Within HISS, the (110) surface plane of rocksalt scandium monoselenide (3.8 Å thin film) is found to have a DOS within ~0.2 eV of E<sub>F</sub> of 0.628 states/eV per atom.